First-principles data

1. In3AlP4 in I-42m: r2SCAN+rVV10 with independent particles and HSE06's gap, where absorption reaches 1 per μm photon energy at which absorption reaches 1 per μm 2.10 eV
2. monoclinic InSbS₄ in P2/m, No. 10: r2SCAN+rVV10 with independent particles and HSE06's gap, where absorption reaches 1 per μm (remark: by direct transitions alone, 0.48 eV above the indirect gap) photon energy at which absorption reaches 1 per μm 1.60 eV
3. orthorhombic perovskite CaHfO₃, gap: HSE06, wavelength: 589, thickness: 500: r2SCAN with independent particles and HSE06's gap, where absorption reaches 1 per μm photon energy at which absorption reaches 1 per μm 6.28 eV
4. monoclinic CsTeSe₃ in P2₁/c, No. 14: r2SCAN+rVV10 with independent particles and HSE06's gap, where absorption reaches 1 per μm (remark: by direct transitions alone, 0.40 eV above the indirect gap) photon energy at which absorption reaches 1 per μm 1.71 eV
5. tetragonal MnInAlS₄ in I4̄, No. 82: r2SCAN+rVV10 with independent particles and HSE06's gap, where absorption reaches 1 per μm photon energy at which absorption reaches 1 per μm 3.41 eV
6. rhombohedral MgNi₄O₈ in R3̄m, No. 166, gap: HSE06, wavelength: 589, thickness: 500: r2SCAN+U with independent particles and HSE06's gap, where absorption reaches 1 per μm (remark: 0.57 eV above the gap) photon energy at which absorption reaches 1 per μm 2.51 eV
7. GaAlSb2 in P-4m2: r2SCAN with independent particles and HSE06's gap, where absorption reaches 1 per μm (remark: by direct transitions alone, 0.22 eV above the indirect gap) photon energy at which absorption reaches 1 per μm 1.28 eV
8. monoclinic Ba₂Ti₆O₁₁N₂ in Cm, No. 8, gap: own, wavelength: 589, thickness: 500: r2SCAN with independent particles and r2SCANh's gap, where absorption reaches 1 per μm (remark: by direct transitions alone, 0.04 eV above the indirect gap) photon energy at which absorption reaches 1 per μm 2.99 eV
9. orthorhombic HfV₂O₆ in Pbcn, No. 60: r2SCAN+U with independent particles and r2SCAN+U's gap, where absorption reaches 1 per μm photon energy at which absorption reaches 1 per μm 0.98 eV